the reaction HCOOH* → HCOO* + H* on Mo(321) precovered with 1.8 acac per nm², 1.67 nm² cell, acac: acetylacetonate by harmonic transition-state theory on optB88-vdW//rev-vdW-DF2 (remark: the same calculation in rev-vdW-DF2 missed its lab check on clean surfaces' barriers; the layer has a lower arrangement that the search missed; any barrier to entering the layer is left out) → log10 of the reactive sticking probability at 300 °C, assuming no blocking by the layer 0.0
the reaction AlH3(N(CH3)3)* → AlH3* + N(CH3)3* on Al/Co-terminated CoAl(110) precovered with 17.6 Co per nm², 0.91 nm² cell by harmonic transition-state theory on rev-vdW-DF2 (remark: this method missed its lab check on clean surfaces' barriers; the barrier may be far too high, as the path may not begin at the reactant's lowest pose; the path may rise further; only an estimate, as no saddle converged; may be too fast, as any rise to the separated fragments isn't counted; further bonds break past the saddle) → log10 of the reaction probability per gas-surface collision at 300 °C -7.2